Calculations on the reaction [C2H3O2]* + HfCpCl3 → Cl* + [C2H3O2]Hf(C5H5)Cl2* (HfCpCl3 = trichloro(cyclopentadienyl)hafnium) at a full inhibitor layer of acetic acid (bound by AcOH → C2H3O2* + ½ H2; 7.4 per nm²), less one molecule per cell, on clean tungsten (110) surface (1.48 nm² cell, gas at 10 Pa) with transition-state theory on optB88-vdW//r²SCAN+rVV10 (remark: not checked against measurements; a product has no bond to the surface, and might desorb; an unconfirmed saddle; with estimated vibrations) yield a log10 of the backward rate constant (s⁻¹) at 250 °C of -3.7.